Simulation summary

compound; space group; system; functional; remark; mean electron mass [m_e]; lab value
CaTiO3; Pm-3m, cubic; cell parameters taken from PbTiO3; r2SCAN; -; 0.62; -
3C-SiC; -; under uniaxial strain of +3% in the [110] direction; LDA (VWN); -; 0.30; unstrained SiC (zincblende, F-43m): electron mass 0.31 m_e
LuTaO4; P21; -; LDA (VWN); -; 1.82; -
ZrSnSSe3; P3m1, trigonal; +2.4% equibiaxial strain in (0001), other strain components zero; r²SCAN+rVV10; -; 0.45; -
GeSi3O8; P2/m, monoclinic; +2% equibiaxial strain in (001), other strain components zero; LDA; -; 0.39; -
ScGaAl2N4; P3m1, trigonal; -; AM05; -; 0.92; -
PbO; Cmce, orthorhombic; -; r²SCAN+rVV10; doubtful; 0.27; -
Sc3In2AlN6; C2/m, monoclinic; (001) biaxial strain, ε = -1.6%; PBEsol; -; 0.50; -
WMoSe2Te2; P3m1, trigonal; +6.75% shear, axes [11-20] and [0001]; optB88-vdW; doubtful: the differences between the cells may be largely numerical noise or rounding; 0.61; -
InB3N3As; Pmm2, orthorhombic; -; optB88-vdW; -; 0.57; -
SnGe3TeSe3; Pm, monoclinic; (001) biaxial strain, ε = +0.8%; LDA; doubtful; 0.22; -
LiSrZrNbO6; F-43m, cubic; -; PBEsol; -; 0.47; -
zabuyelite (Li2CO3); C2/c, monoclinic; (100) biaxial strain, ε = -0.75%; PBE+D4; -; 2.08; -
CsNbWO6; Imma, orthorhombic; (100) biaxial strain, ε = +3%; PBEsol; -; 0.84; -
Zn4Ta2O9; P-3c1, trigonal; (10-10) biaxial strain, ε = +1%; LDA; -; 0.50; -
TiSi5N8; R-3m, rhombohedral; -; PBE; -; 0.65; -
In2Ga3AlN6; Cm; -1.5% biaxial strain in the (100) plane; PBEsol; -; 0.11; -
gamma-P3N5; Imm2; -; PBE+D3(BJ); -; 0.86; -
Mo4SSe7; P3m1, trigonal; -; rev-vdW-DF2; doubtful; 0.64; -
Mg5ZnO6; P-6m2, hexagonal; -; optB88-vdW; -; 0.34; -
Mg2Cd4S3Se3; P3m1, trigonal; at 4 GPa; WC; -; 0.14; -
cubic ScPb2TaO6; -; -; rSCAN; -; 0.29; -
W4SSe7; P3m1, trigonal; (0001) biaxial strain, ε = +2.4%; PBE+D3(BJ); -; 0.45; -
Sc2TaVO8; I-4, tetragonal; (001) biaxial strain, ε = -3%; r2SCAN; -; 3.42; -